Computed values

We ran RPBE//PBE0-D3(BJ) on the gas-phase reaction TaCp(CO)4 → Ta(CO)4 + Cp (remark: not checked against measurements) and found that its reaction enthalpy at 298 K is 412.9 kJ mol⁻¹.
When the gas-phase reaction HfCpCl3 + Si(NH2)4 → Hf(NH2)CpCl2 + SiCl(NH2)3 (second reactant: a molecular model of an amino group; surface modeled: silicon nitride) is calculated with PBE0-D3(BJ)//ωB97X-D3(BJ) (remark: not checked against measurements; the pair has a much lower bound form, so the molecule may stay on the site instead), the enthalpy of reaction at 298 K is 42.5 kJ mol⁻¹.